fluorinated (-111) surface of monoclinic HfO$_2$ with 18.3 F atoms per nm², reaction Hf(HCOO)2* + 2 F* → Hf vacancy + HfF2(HCOO)2(g) at a top Hf atom (originally bonded to 6 F; already out on the surface, 6.3 Å from its lattice site), with surface reconstruction, 1.31 nm² surface cell by rev-vdW-DF2//r2SCAN+rVV10 (remark: not checked against measurements; includes a rearrangement of the surface; the surface has many rebuilt forms, and lower ones may exist; the surface is metastable, as it has a lower form) => energy required for desorption of the etch product 2.78 eV
β-ZrF4(-111), reaction ZrBr4* → Zr vacancy + ZrBr4(g) at a top Zr atom (originally bonded to 6 F), 1.80 nm² cell by HSE06-D3(BJ)//r2SCAN+rVV10 (remark: not checked against measurements; a state may be metastable) => energy required for desorption of the etch product 1.23 eV
LaCl$_3$ (10-10) surface, reaction La(OH)2* + Cl* → La vacancy + LaCl(OH)2(g) at a top La atom (originally bonded to 8 Cl), 1.96 nm^2 surface supercell by rev-vdW-DF2//r2SCAN+rVV10 (remark: not checked against measurements) => energy required for desorption of the etch product 4.96 eV
β-ZrF4(100), reaction Zr(N2H4)2* + 4 F* → Zr vacancy + ZrF4(N2H4)2(g) at a top Zr atom (originally bonded to 6 F), 1.54 nm² cell by RPBE//r2SCAN+rVV10 (remark: not checked against measurements; a state may be metastable) => energy required for desorption of the etch product 0.44 eV
α-AlF$_3$(01-12) at the hexacoordinated surface site, reaction AlCl3* → Al vacancy + AlCl3(g) at a top Al atom (originally bonded to 6 F), 1.92 nm^2 surface supercell by rev-vdW-DF2//r2SCAN+rVV10 (remark: not checked against measurements; a state may be metastable) => energy required for desorption of the etch product 3.16 eV
SnO$_2$(110) (rutile, fluorinated, F coverage 9.3 nm⁻²), reaction Sn(DME)* + 4 F* → Sn vacancy + SnF4(DME)(g) (DME = 1,2-dimethoxyethane) at a top Sn atom (originally bonded to 5 O and 1 F), 1.29 nm^2 surface supercell by RPBE//r2SCAN+rVV10 (remark: not checked against measurements; a state may be metastable; sensitive to the slab's thickness) => energy required for desorption of the etch product -0.12 eV
CoCl$_2$(10-14) plus one CoCl$_2$ unit, reaction Co(NMe3)* + 2 Cl* → CoCl2(NMe3)(g) at the added Co atom (originally bonded to 4 Cl), 1.49 nm^2 surface supercell by ωB97M-V//r2SCAN+rVV10 (remark: not checked against measurements) => energy required for desorption of the etch product 2.18 eV
clean MgO(100) slab, reaction MgCl2(NMe3)2* + 2 H* (on O) → Mg vacancy holding 2 H + MgCl2(NMe3)2(g) at a top Mg atom (originally bonded to 5 O), 1.41 nm^2 surface supercell by r2SCAN+rVV10 (remark: not checked against measurements; a state may be metastable) => energy required for desorption of the etch product 1.90 eV
CuCl (110) surface, reaction Cu(CO)2* + Cl* → Cu vacancy + CuCl(CO)2(g) at a top Cu atom (originally bonded to 3 Cl), 1.60 nm^2 surface supercell by HSE06-D3(BJ)//r2SCAN+rVV10 (remark: not checked against measurements; a state may be metastable; the whole slab distorted, so it may not be the real surface) => energy required for desorption of the etch product 1.67 eV
sixfold-coordinated site on GaF$_3$(01-12), reaction Ga(C2H5)3* → Ga vacancy + Ga(C2H5)3(g) at a top Ga atom (originally bonded to 6 F), 2.01 nm^2 surface supercell by r2SCAN+rVV10 (remark: not checked against measurements; a state may be metastable) => energy required for desorption of the etch product 3.03 eV
surface-fluorinated α-Al$_2$O$_3$(0001), 10.2 F nm⁻², reaction Al(OiPr)3* → Al vacancy + Al(OiPr)3(g) at a top Al atom (originally bonded to 3 F and 3 O), with surface reconstruction, 1.37 nm² surface cell by HSE06-D3(BJ)//r2SCAN+rVV10 (remark: not checked against measurements; the surface has many rebuilt forms, and lower ones may exist) => energy required for desorption of the etch product 7.29 eV
FeCl$_2$ (10-14) surface, reaction Fe(CH3CN)2* + 2 Cl* → Fe vacancy + FeCl2(CH3CN)2(g) at a top Fe atom (originally bonded to 5 Cl), 1.50 nm^2 surface supercell by r2SCAN+rVV10 (remark: not checked against measurements; includes a rearrangement of the surface; the vacancy's form may be peculiar to r2SCAN+rVV10) => energy required for desorption of the etch product 1.82 eV
bare bixbyite Y2O3(111), reaction Y(OCH3)3* + 3 H* (on O) → Y vacancy holding 3 H + Y(OCH3)3(g) at a top Y atom (originally bonded to 5 O), 1.94 nm² cell by ωB97M-V//r2SCAN+rVV10 (remark: not checked against measurements) => energy required for desorption of the etch product 7.81 eV